{"compound": "C15H14Cl2CuN6O2", "space_group": "P-1", "method": "r2SCAN+rVV10", "B_0 [GPa]": 15}